DFT results

Within HSE, a neutral Cs vacancy (7-fold site) in Cs2LiPO4 (space group Cmc21) (32-atom cell, from the pure elements) (remark: doubtful: it includes the strain energy of another functional's geometry) is found to have a formation energy E_f of 4.76 eV.
The (100) surface of YAuO (space group P4/nmm) (t_film = 7.6 Å) was studied in SG4 (remark: doubtful: it includes the strain energy of another functional's geometry), where its surface energy equals 1.00 J m⁻².
Within HSE, TaNbMo2C2 (space group P3m1) is found to have a DOS within ~0.4 eV of E_F of 0.299 states/eV per atom.
Within PBEsol+DMFT, the (100) surface of CrCo5 (space group C2/m) (t_film = 11.0 Å) is found to have a calculated electronic band gap of 0.00 eV.
Within r2SCAN+SOC, Ge substituting for Sb (Ge(Sb)) (site 1 of 2) in Sr8Sb5Te (space group I-4) (1-in-10 replacement) (remark: doubtful: it includes the strain energy of another functional's geometry) is found to have an energy of substitution of 2.07 eV.
Within TM, the (100) surface of RbMgSb (space group P4/nmm) (t_film = 17.0 Å) is found to have an electron affinity χ of 2.45 eV.
Pd substituting for Pt (Pd(Pt)) in Ta3Pt (space group Pm-3n) (1-in-8 replacement) was studied in GGA-PBEsol, where its energy of substitution equals 0.99 eV.
Within HSE, MgZr4Rh5 (space group P4/mmm) is found to have a calculated electronic band gap of 0.00 eV.